{"formula": "Mg3MnSe4", "sg": "Pmn21", "xc": "r²SCAN+rVV10", "mean atoms-in-molecules (AIM) basin volume for Mg [Å³]": 6.8, "mean atoms-in-molecules (AIM) basin volume for Mn [Å³]": 15.4, "mean atoms-in-molecules (AIM) basin volume for Se [Å³]": 42.7}
{"formula": "C2H4ONF", "sg": "P-1", "xc": "r²SCAN+rVV10", "mean atoms-in-molecules (AIM) basin volume for C [Å³]": 6.3, "mean atoms-in-molecules (AIM) basin volume for H [Å³]": 4.1, "mean atoms-in-molecules (AIM) basin volume for O [Å³]": 16.5, "mean atoms-in-molecules (AIM) basin volume for N [Å³]": 15.5, "mean atoms-in-molecules (AIM) basin volume for F [Å³]": 15.2}
{"formula": "Ba3Bi3Ge2", "sg": "C2/m", "xc": "r²SCAN+rVV10", "mean atoms-in-molecules (AIM) basin volume for Ba [Å³]": 29.8, "mean atoms-in-molecules (AIM) basin volume for Ge [Å³]": 30.6, "mean atoms-in-molecules (AIM) basin volume for Bi [Å³]": 43.4}
{"formula": "Tl3HoSb2Se6", "sg": "C2/m", "xc": "r²SCAN+rVV10", "mean atoms-in-molecules (AIM) basin volume for Tl [Å³]": 30.2, "mean atoms-in-molecules (AIM) basin volume for Ho [Å³]": 16.3, "mean atoms-in-molecules (AIM) basin volume for Sb [Å³]": 22.2, "mean atoms-in-molecules (AIM) basin volume for Se [Å³]": 31.3}
{"formula": "Zr2Ta3Rh", "sg": "P63/mmc", "xc": "r²SCAN", "mean atoms-in-molecules (AIM) basin volume for Zr [Å³]": 15.8, "mean atoms-in-molecules (AIM) basin volume for Ta [Å³]": 20.3, "mean atoms-in-molecules (AIM) basin volume for Rh [Å³]": 23.2}
{"formula": "barium molybdenum oxide BaMoO3", "sg": "C2221", "xc": "r²SCAN+U", "mean atoms-in-molecules (AIM) basin volume for Ba [Å³]": 22.6, "mean atoms-in-molecules (AIM) basin volume for Mo [Å³]": 10.2, "mean atoms-in-molecules (AIM) basin volume for O [Å³]": 13.1}
{"formula": "Nb-Au compound NbAu8", "sg": "I4/mmm", "xc": "r²SCAN", "mean atoms-in-molecules (AIM) basin volume for Nb [Å³]": 13.1, "mean atoms-in-molecules (AIM) basin volume for Au [Å³]": 18.2}
{"formula": "Ba-Ag-In compound BaAg2In10", "sg": "Fmmm", "xc": "r²SCAN", "mean atoms-in-molecules (AIM) basin volume for Ba [Å³]": 30.2, "mean atoms-in-molecules (AIM) basin volume for Ag [Å³]": 21.1, "mean atoms-in-molecules (AIM) basin volume for In [Å³]": 26.7}